DFT results

| crystal | space group | system | theory | remark | diffusion activation energy at constant vacancy concentration [eV] |
|---|---|---|---|---|---|
| VN | P-6m2 | Pd migration by the vacancy mechanism, on V's site, paired with a vacancy of V | RPBE on r2SCAN geometries | the same calculation in r2SCAN missed its lab check; a structure wasn't relaxed in its final electronic state | 2.14 |